First-principles data

- Cs4RuO4 in I4/m, no. 87, (100) surface plane, 4.3 Å thick film: DFT (PBEsol) (remark: not the ground state) E_vac − E_VBM 1.54 eV